DFT results

Zr4RhZn (P4/mmm) was studied in r²SCAN, where its vibrational free energy at 50 K equals 25 meV atom⁻¹, its vibrational free energy at 100 K equals 21 meV atom⁻¹, its vibrational free energy at 200 K equals -1 meV atom⁻¹, its vibrational free energy at 298 K equals -34 meV atom⁻¹, its vibrational free energy at 600 K equals -180 meV atom⁻¹ and its vibrational free energy at 1000 K equals -433 meV atom⁻¹.

Within r²SCAN, MgZr(BO3)2 (R-3) is found to have a vibrational free energy at 50 K of 100 meV atom⁻¹, a vibrational free energy at 100 K of 99 meV atom⁻¹, a vibrational free energy at 200 K of 94 meV atom⁻¹, a vibrational free energy at 298 K of 82 meV atom⁻¹, a vibrational free energy at 600 K of 18 meV atom⁻¹ and a vibrational free energy at 1000 K of -117 meV atom⁻¹.